Calculated properties

LDA on r2SCAN+rVV10 geometries gives a free-standing (100) film of 6 cation layers cut from polar orthorhombic (Pca21) ZrO2 (polar axis c, 1×2 cell, bare, doped with 1 Nb for Zr and 1 N for O per 51 Å² cell, dopants in the outermost cation layer) (remark: the same calculation in r2SCAN+rVV10 missed its lab check; the doped film is only metastable with the dopants in the middle) a segregation energy from the film's middle (negative if favorable) of -0.708 eV per Nb.